r²SCAN run on monoclinic YCuF₅ (space group C2/c) finished: volume = 14.4 Å³ per atom
r²SCAN run on K2LaNb5O15 (space group P4/mbm) finished: volume = 13.6 Å³ per atom